Simulation summary

We ran DFT-LDA on CoIr3Pt4Si4 [I-42m] (remark: doubtful: it includes the strain energy of another functional's geometry) and found that its enthalpy of mixing ΔH_mix from the P4/nmm end members CoPtSi and IrPtSi is 6.656 meV atom⁻¹.
When VAu₇Cu₈ [#139] (middle pair) is calculated with HISS (remark: doubtful: it includes the strain energy of another functional's geometry), the binding energy E_b of the defect pair (negative for attraction) is -0.162 eV.
When a two-dimensional structure of HfTeHI [#160] (2 layers) is calculated with r2SCAN+D3(BJ), the calculated direct gap E_g,dir is 1.081 eV.
We ran GGA-PBEsol on the (010) surface plane of FeBi₂F₈ [#12] (7.3 Å film) and found that its ionization potential is 3.95 eV.
We ran DFT-LDA on a neutral S monovacancy (site 2 of 4) in Sn₄GeS₄Se [#8] (30-atom cell, from the pure elements) (remark: doubtful: it includes the strain energy of another functional's geometry) and found that its formation energy E_f is 2.31 eV.
When a two-dimensional structure of HfZr₂TiS₈ [#6] (1 layer) is calculated with optB88-vdW, the ionization potential is 6.63 eV.
When a neutral Te antisite on the Se site (site 2 of 5) in a sheet of In₅GaTeSe₅ (36-atom cell, from the pure elements) is calculated with r²SCAN, the formation energy E_f is 0.34 eV.
When Cu at the Au position in Sc₃NiAu₂ [#123] (1 in 8) is calculated with DFT-LDA, the average DOS within approximately ±0.4 eV of the Fermi level is 0.831 states/eV per atom.